rhombohedral Ge6AsNO8F6 (space group R3, No. 146); r²SCAN+rVV10 (remark: doubtful: the cell and its end members may not have kept one structure); alloy formation enthalpy from the R3 parent compounds Ge3NO4F3 and Ge3AsO4F3: 4.860 meV/atom